DFT results

Q: What does r2SCAN give for tetragonal La3Ni2N3P2 [No. 139]?
A: The electronic density of states near the Fermi level (within about 0.2 eV) is 0.319 states/eV per atom.